SCAN predicts that Hf at the Mg position (Hf_Mg) in cubic Laves phase Zn2Mg (substitution level 1/8) has a density of states N(E) averaged over approximately E_F ± 0.4 eV of 0.294 states/eV per atom.

WC gives A15 SnNb3 (Pm-3n, No. 223) a density of states N(E) averaged over approximately E_F ± 0.4 eV of 1.210 states/eV per atom.

GGA-PBE gives PdCoIr2Si8 (Cmmm) a density of states N(E) averaged over approximately E_F ± 0.4 eV of 0.271 states/eV per atom.

GGA-PBEsol predicts that Ba at the Sr position (Ba_Sr) in Pd2SrAs2 (I4/mmm, No. 139) (substitution level 1/5) has a density of states N(E) averaged over approximately E_F ± 0.4 eV of 0.435 states/eV per atom.

r²SCAN predicts that Se substituting for N (site 2 of 4) in Ti4HfCN4 (R3m) (25% Se) has a density of states N(E) averaged over approximately E_F ± 0.4 eV of 0.416 states/eV per atom.

RPBE+U predicts that rutile VO2 (P42/mnm) has a density of states N(E) averaged over approximately E_F ± 0.4 eV of 0.651 states/eV per atom.

LDA predicts that a neutral Cs vacancy in Cs3Y3N2 (P-62m) (24-atom cell) has a density of states N(E) averaged over approximately E_F ± 0.4 eV of 0.897 states/eV per atom.

GGA-PBE gives the neutral Au vacancy (V_Au) in AuCoSi4 (C2/m, No. 12) (biaxially strained by -0.8% in the (10-10) plane (ordered-cell indices), supercell of 24 atoms) a density of states N(E) averaged over approximately E_F ± 0.4 eV of 0.294 states/eV per atom.

r²SCAN gives Co2Mo2TiSi3 (Cmcm, No. 63) a density of states N(E) averaged over approximately E_F ± 0.4 eV of 0.429 states/eV per atom.

r²SCAN gives I at the S position (I_S) (next to 2 Hf and 1 Te) in a sheet of Hf2Te3S3 (substitution level 1/12) a density of states N(E) averaged over approximately E_F ± 0.4 eV of 0.168 states/eV per atom.

PBE+D3(BJ) predicts that I at the Se position (I_Se) (site 2 of 2) in Hf2SSe2Te (P3m1, No. 156) (I doping level: 12.5%) (remark: doubtful) has a density of states N(E) averaged over approximately E_F ± 0.4 eV of 0.236 states/eV per atom.

GGA-PBEsol gives Hf at the Zr position (Hf_Zr) in ZrN (P63/mmc, No. 194) (Hf doping level: 25%) a density of states N(E) averaged over approximately E_F ± 0.4 eV of 0.278 states/eV per atom.

r²SCAN gives N at the C position (N_C) (next to 3 Nb and 3 Ta) in Nb2Ta2HfC5 (Cm, No. 8) (substitution level 1/15) a density of states N(E) averaged over approximately E_F ± 0.4 eV of 0.289 states/eV per atom.

LAK gives a Mn substitutional (Mn_Fe) in bcc Fe (substitution level 1/32) a density of states N(E) averaged over approximately E_F ± 0.4 eV of 0.592 states/eV per atom, a spin polarisation in the vicinity of the Fermi level of -58.89 %, a M_tot per cell of 83.78 μB and a maximum local spin moment of 3.133 μB.

SCAN gives YAl2Ge2 (P-3m1) a density of states N(E) averaged over approximately E_F ± 0.4 eV of 0.293 states/eV per atom.

r²SCAN predicts that As at the Sb position (As_Sb) in InCuCoSb (Pmn21, No. 31) (As doping level: 12.5%) has a density of states N(E) averaged over approximately E_F ± 0.4 eV of 0.538 states/eV per atom.

GGA-PBEsol gives AlCu2Co (R-3m, No. 166) a density of states N(E) averaged over approximately E_F ± 0.4 eV of 0.683 states/eV per atom, a spin polarisation in the vicinity of the Fermi level of -45.46 % and a maximum local spin moment of 1.642 μB.

GGA-PBEsol gives N at the O position (N_O) (6-fold site) in RuHfSr2O6 (I4/m, No. 87) (N doping level: 16.7%) a density of states N(E) averaged over approximately E_F ± 0.4 eV of 0.397 states/eV per atom, a spin polarisation in the vicinity of the Fermi level of 7.25 %, a M_tot per cell of 1.768 μB and a maximum local spin moment of 0.995 μB.

GGA-PBEsol predicts that the neutral Mg vacancy (V_Mg) (site 5 of 7) in AlZnMg14 (Amm2, No. 38) (simulation box of 32 atoms) has a density of states N(E) averaged over approximately E_F ± 0.4 eV of 0.404 states/eV per atom.

r²SCAN gives Zn2Pt (Fm-3m, No. 225) a density of states N(E) averaged over approximately E_F ± 0.4 eV of 0.296 states/eV per atom.

optB88-vdW gives Sn substituting for Al (site 1 of 4) in Ti2NbAl9 (C2/m) (1 in 18) a density of states N(E) averaged over approximately E_F ± 0.4 eV of 0.330 states/eV per atom.

AM05 predicts that CsCl-type RhAl (remark: doubtful) has a density of states N(E) averaged over approximately E_F ± 0.4 eV of 0.304 states/eV per atom.

GGA-PBEsol gives Ni2Si (P-62m, No. 189) a density of states N(E) averaged over approximately E_F ± 0.4 eV of 0.448 states/eV per atom.

SCAN gives Al7Cu2Ru5 (P4/mmm, No. 123) a density of states N(E) averaged over approximately E_F ± 0.4 eV of 0.421 states/eV per atom.

r²SCAN predicts that Al5Mo (R-3c, No. 167) has a density of states N(E) averaged over approximately E_F ± 0.4 eV of 0.237 states/eV per atom.

r²SCAN gives In at the Sn position (In_Sn) in SnGe (Pmma, No. 51) (In doping level: 25%) a density of states N(E) averaged over approximately E_F ± 0.4 eV of 0.147 states/eV per atom.

GGA-PBEsol gives C substituting for N (next to 3 Ti and 3 Zr) in ZrTi2Cr2N5 (R3m) (20% C) a density of states N(E) averaged over approximately E_F ± 0.4 eV of 0.441 states/eV per atom, a spin polarisation in the vicinity of the Fermi level of 24.11 %, a M_tot per cell of 4.663 μB and a maximum local spin moment of 2.064 μB.

RPBE predicts that Mo at the Pd position (Mo_Pd) in PdTe2 (P-3m1, No. 164) (doped with 25% molybdenum and biaxially strained by -1% in the (0001) plane) has a density of states N(E) averaged over approximately E_F ± 0.4 eV of 0.591 states/eV per atom.

r2SCAN+rVV10 predicts that Bi at the W position (Bi_W) (site 2 of 2) in MoW2TaSe8 (P3m1, No. 156) (Bi doping level: 25%) has a density of states N(E) averaged over approximately E_F ± 0.4 eV of 0.268 states/eV per atom.

r²SCAN predicts that Ge substituting for In in InBP2 (P3m1) (1 in 9) has a density of states N(E) averaged over approximately E_F ± 0.4 eV of 0.162 states/eV per atom.

GGA-PBEsol gives Ti5TaC4Si2 (P3m1, No. 156) a density of states N(E) averaged over approximately E_F ± 0.4 eV of 0.298 states/eV per atom.

r2SCAN+rVV10 gives PtTe2 (C2/m, No. 12) a density of states N(E) averaged over approximately E_F ± 0.4 eV of 0.352 states/eV per atom.